r²SCAN gives an arsenic–indium divacancy (VAs–VIn) in CuAu-I ordered In0.5Ga0.5As in P-4m2 (In and Ga in alternate (001) planes (the real alloy is mostly random), charge 0) a Bader charge on a single As atom at 2.8 Å from the defect centre of -0.53 e, a mean Bader charge per atom for 2 As atoms lying 3.0 Å from the defect center of -0.53 e, a Bader charge on a single In atom at 3.6 Å from the defect centre of 0.67 e, a mean Bader charge per atom for 2 Ga atoms lying 3.7 Å from the defect center of 0.62 e, a mean Bader charge per atom for 2 As atoms lying 4.2 Å from the defect center of -0.68 e and a Bader charge on a single Ga atom at 4.2 Å from the defect centre of 0.64 e.